DFT results

formula, space group, case, theory, calculated bandgap [eV], expt.
K2Pb2Ge2O7, P-3, -, HISS, 4.6, -
Sn2AgRh2, -, "slab cut parallel to the (100) plane, about 11 Å thick (on the ordered crystal's own axes), with Ir for the outermost Rh", DFT-PBEsol, 0.0, -
La4N2O3, C2/m, -, DFT-HSE06, 2.7, -
Bi2S3, R-3c, -, HSE12, 2.0, Bi2S3 (Pnma): band gap = 1.3 eV (direct)
Ni2Fe2Mn, R-3m, "(0001) surface, 8.0 Å film", PBEsol+DMFT, 0.0, -
NiPd2Te4, C2/m, "(0 1 0) surface, 10.2 Å film", DFT-HSE06, 0.0, -
Bi4Rh2Mg, R-3m, "(10-11) surface, 11.6 Å film", DFT-HSE06, 0.0, -
Al2Cu2PtPd3, Fmm2, -, DFT-HSE06, 0.0, -